DFT results

rhombohedral Pu3NpK3S8 in R-3m, No. 166 by r2SCAN+rVV10 -> electrons per atom (filled shells, K 3p) 6.0, band centre from the valence band top (filled shells, K 3p) -14.10 eV, electrons per atom (filled shells, Np 6d) 2.3, electrons per atom (filled shells, Np 5f) 3.9, band centre from the valence band top (filled shells, Np 5f) -1.41 eV, electrons per atom (filled shells, Pu 6d) 2.0
La4S3 in R-3m by r2SCAN+rVV10 -> electrons per atom (filled shells, La 5d) 2.1, band centre from the Fermi level (filled shells, La 5d) -2.64 eV, electrons per atom (filled shells, La 4f) 0.2, band centre from the Fermi level (filled shells, La 4f) -2.35 eV, electrons per atom (filled shells, S 3p) 4.4, band centre from the Fermi level (filled shells, S 3p) -4.65 eV
trigonal Hf2Sc7 in P-31m, No. 162 by r²SCAN -> electrons per atom (filled shells, Sc 3d) 1.8, band centre from the Fermi level (filled shells, Sc 3d) -0.96 eV, electrons per atom (filled shells, Hf 5d) 3.2, band centre from the Fermi level (filled shells, Hf 5d) -1.12 eV
Ba6Au2Ga in Fmmm by r2SCAN+rVV10 -> electrons per atom (filled shells, Ba 5p) 6.0, band centre from the Fermi level (filled shells, Ba 5p) -14.35 eV, electrons per atom (filled shells, Au 5d) 9.8, band centre from the Fermi level (filled shells, Au 5d) -4.54 eV, electrons per atom (filled shells, Ga 4s) 1.7, band centre from the Fermi level (filled shells, Ga 4s) -5.55 eV